Computed values

According to PBEsol on r2SCAN+rVV10 geometries, rutile TiO2 with 2 V for Ti and 2 N for O in 8 formula units (lowest arrangement found, stress-free, space group P1, the ideal rutile cell's axes a ≤ b) (remark: this method missed its lab check) has a high-frequency dielectric constant along a of 8.04, a b-axis optical permittivity of 7.89 and a cc component of the high-frequency dielectric tensor ε$_∞$ of 9.15.